{"compound": "β-Ga2O3", "system": "Zn_i center, charge +2, no free-carrier scattering, 1e20 defects/cm³, averaged over directions", "method": "r2SCAN + T-matrix and Boltzmann transport", "remark": "this method missed its lab check on dopants that give free carriers; the defect's scattering is probably a little low", "lattice thermal conductivity at 300 K (free paths limited by boundaries to 20 nm) [W/(m K)]": 4.73, "lattice thermal conductivity at 300 K (free paths limited by boundaries to 100 nm) [W/(m K)]": 7.04, "lattice thermal conductivity at 300 K (free paths limited by boundaries to 1000 nm) [W/(m K)]": 10.5}
{"compound": "4H-SiC", "system": "Sc_C center, 4H polytype, hexagonal (h) C site, charge +3, 2 unpaired electrons, Sc relaxed off the site, like an interstitial beside a vacancy, no free-carrier scattering, 1e20 defects/cm³, averaged over directions", "method": "PBEsol (partly with r2SCAN force constants) + T-matrix and Boltzmann transport", "remark": "the same calculation in r2SCAN missed its lab check on dopants that give free carriers; leaves out scattering by the defect's spin or reorientation; from a small supercell, whose images affect the defect strongly", "lattice thermal conductivity at 300 K (with only the defect's mass change) [W/(m K)]": 270}